{"formula": "LaYTa2O8", "sg": "P2", "case": "+1.2% shear strain between [010] and [001]", "xc": "r2SCAN", "energy relative to the unstrained cell [meV/atom]": 0.397, "shear stress [GPa]": 0.778}
{"formula": "Nb7Sn", "sg": "I4/mmm", "case": "+1.2% biaxial strain in the (110) plane", "xc": "MACE-MPA-0 (machine-learned potential)", "energy relative to the unstrained cell [meV/atom]": 3.688, "mean in-plane stress, positive in tension [GPa]": 2.612}
{"formula": "PtZr3S6Se2", "sg": "R-3m", "case": "+1.6% uniaxial strain along [0001]", "xc": "r2SCAN", "energy relative to the unstrained cell [meV/atom]": 1.271, "uniaxial stress, positive in tension [GPa]": 1.143}
{"formula": "MnFe2Ni", "sg": "P4/mmm", "case": "+1.6% biaxial strain in the (001) plane", "xc": "MACE-MPA-0 (machine-learned potential)", "energy relative to the unstrained cell [meV/atom]": 4.721, "mean in-plane stress, positive in tension [GPa]": 4.073}
{"formula": "TiMoMn4", "sg": "F-43m", "case": "+0.8% biaxial strain in the (001) plane", "xc": "MACE-MPA-0 (machine-learned potential)", "energy relative to the unstrained cell [meV/atom]": 1.163, "mean in-plane stress, positive in tension [GPa]": 1.839}
{"formula": "C4H6Cl10Ge4", "sg": "No. 2", "case": "+1% [010] uniaxial strain, lateral dimensions fixed", "xc": "r²SCAN+D3(BJ)-ATM", "energy relative to the unstrained cell [meV/atom]": 0.072, "uniaxial stress, positive in tension [GPa]": 0.126}
{"formula": "ordered Ga0.5Al0.5P0.5As0.5", "sg": "No. 156", "case": "+3% biaxial strain parallel to (0001)", "xc": "GFN1-xTB (tight binding)", "energy relative to the unstrained cell [meV/atom]": 16.76, "mean in-plane stress, positive in tension [GPa]": 3.823}
{"formula": "ordered Sr0.5Ca0.5MgZnGe2", "sg": "No. 21", "case": "+1% uniaxial deformation along [001]", "xc": "PBEsol", "energy relative to the unstrained cell [meV/atom]": 0.275, "uniaxial stress, positive in tension [GPa]": 0.603}
{"formula": "C14H18Ag2Cl4N2", "sg": "C2/m", "case": "+3% biaxial strain in the (001) plane", "xc": "r²SCAN+D3(BJ)", "energy relative to the unstrained cell [meV/atom]": 1.539, "mean in-plane stress, positive in tension [GPa]": 0.673}
{"formula": "In2Al5As6Sb", "sg": "No. 160", "case": "-0.75% uniaxial deformation along [1-100]", "xc": "r2SCAN", "energy relative to the unstrained cell [meV/atom]": 0.449, "uniaxial stress, positive in tension [GPa]": -0.746}
{"formula": "rhombohedral dichromium triselenide", "case": "-1% biaxial strain parallel to (0001)", "xc": "SevenNet-l3i5 (machine-learned potential)", "energy relative to the unstrained cell [meV/atom]": 1.332, "mean in-plane stress, positive in tension [GPa]": -1.044}
{"formula": "Mg4Sn3GeAs8", "sg": "P1", "case": "+2% uniaxial strain along [001]", "xc": "PET-OMat-S (machine-learned potential)", "energy relative to the unstrained cell [meV/atom]": 1.800, "uniaxial stress, positive in tension [GPa]": 1.040}